{"formula": "m-HfO2", "case": "Ta-for-Hf substitution next to a Sr-for-Hf substitution (Ta_Hf–Sr_Hf), charge 0, spin 1/2, about C1 symmetry, nucleus: Hf with 7 O at 2.02 to 2.46 Å, 2.03 Å from the atom with the most spin", "xc": "PBEsol on HSE06 geometries", "remark": "the isotropic part lacks core polarization", "isotropic ¹⁷⁷Hf hyperfine coupling a [MHz]": -16.4, "axial ¹⁷⁷Hf hyperfine coupling b (A∥ = a + 2b) [MHz]": -0.68}
{"formula": "ordered Hf0.5Zr0.5O2", "sg": "Pc, No. 7", "case": "Al-for-Zr substitution next to an Al-for-Zr substitution (Al_Zr–Al_Zr), polar orthorhombic phase, Hf and Zr in alternate (001) planes, charge -1, spin 1/2, about C1 symmetry, nucleus: Hf with 7 O at 2.06 to 2.33 Å, 3.48 Å from the atom with the most spin", "xc": "DD-PBE0 on HSE06 geometries", "remark": "this charge is never the stable one; the isotropic part lacks core polarization", "isotropic ¹⁷⁷Hf hyperfine coupling a [MHz]": -4.73, "axial ¹⁷⁷Hf hyperfine coupling b (A∥ = a + 2b) [MHz]": 0.29}